According to PBEsol+DMFT, NiIr6Ru [P4/mmm, no. 123] has a largest long-lived d-shell local moment in the paramagnetic state of 0.170 μB, a maximum equal-time d-shell moment of 1.558 μB and a QP mass enhancement of 1.121.